Computed values

At the HSE06 level, a Hf_Mg center in magnesium oxide (charge 0, spin 1, about C2h symmetry, nucleus: Mg with 6 O at 2.07 to 2.11 Å, 3.05 Å from the atom with the most spin, mean of 2 alike) (remark: the sign means little, as η is near 1) shows an e²qQ/h for ²⁵Mg of -2.36 MHz and an EFG asymmetry parameter η of 0.99.